[SevenNet-0 (machine-learned potential)] Pb3Si [P-4m2] (remark: doubtful: it relaxed to a cell whose proportions differ from the given one's by over 8%): c44 = 3.38 GPa, Hill-averaged Poisson ratio = 0.435, speed of sound (longitudinal, polycrystalline) = 2.144 km s⁻¹, transverse sound velocity v_t of the polycrystalline aggregate = 0.729 km s⁻¹, Θ_D (elastic) = 73.81 K
[PBEsol] LiPdSn2 [Fm-3m]: c44 = 16.55 GPa, Hill-averaged Poisson ratio = 0.418, speed of sound (longitudinal, polycrystalline) = 3.583 km s⁻¹, transverse sound velocity v_t of the polycrystalline aggregate = 1.342 km s⁻¹, Θ_D (elastic) = 171.1 K
[MACE-MPA-0 (machine-learned potential)] RuTiSi4 [R-3m]: c44 = 91.67 GPa
[PET-OMat-S (machine-learned potential)] ordered NiGe0.25Si0.75 [R3]: c44 = 24.78 GPa
[PBE] MgHgNF [P3m1]: c44 = 23.32 GPa, Hill-averaged Poisson ratio = 0.352, speed of sound (longitudinal, polycrystalline) = 3.867 km s⁻¹, transverse sound velocity v_t of the polycrystalline aggregate = 1.845 km s⁻¹, Θ_D (elastic) = 242.0 K
[PET-OMAD-S+D3(BJ) (machine-learned potential)] InTe [P63/mmc]: c44 = 11.17 GPa, Hill-averaged Poisson ratio = 0.294
[PET-OMAD-S (machine-learned potential)] Cd4SSe2Te [P3m1]: c44 = 13.06 GPa, Hill-averaged Poisson ratio = 0.362, speed of sound (longitudinal, polycrystalline) = 3.534 km s⁻¹, transverse sound velocity v_t of the polycrystalline aggregate = 1.645 km s⁻¹, Θ_D (elastic) = 180.1 K
[PET-OMAD-S (machine-learned potential)] YSc2AlN4 [I4/mmm]: c44 = 131.3 GPa, Hill-averaged Poisson ratio = 0.220, speed of sound (longitudinal, polycrystalline) = 8.863 km s⁻¹, transverse sound velocity v_t of the polycrystalline aggregate = 5.308 km s⁻¹, Θ_D (elastic) = 776.9 K
[PET-OMat-S (machine-learned potential)] Ca4Ga2Mn2O11 [P4/mmm] (remark: not the ground state): c44 = 54.41 GPa
[PET-OMAD-S+D3(BJ) (machine-learned potential)] Tl2Ga2Se3Te [P3m1]: c44 = 12.85 GPa
[PET-OMat-S (machine-learned potential)] IrNi2Cu2 [R-3m]: c44 = 75.55 GPa, Hill-averaged Poisson ratio = 0.300, speed of sound (longitudinal, polycrystalline) = 5.097 km s⁻¹, transverse sound velocity v_t of the polycrystalline aggregate = 2.722 km s⁻¹, Θ_D (elastic) = 393.5 K
[SevenNet-0 (machine-learned potential)] Pb7S4Se3 [R-3m]: c44 = 33.54 GPa, Hill-averaged Poisson ratio = 0.300, speed of sound (longitudinal, polycrystalline) = 3.126 km s⁻¹, transverse sound velocity v_t of the polycrystalline aggregate = 1.669 km s⁻¹, Θ_D (elastic) = 182.1 K